When a Rh dopant on a Ga site (Rh_Ga) in β-gallium(III) oxide (octahedral Ga site, neutral charge state) is calculated with r2SCAN, the Rh displacement from the ideal lattice site is 0.08 Å.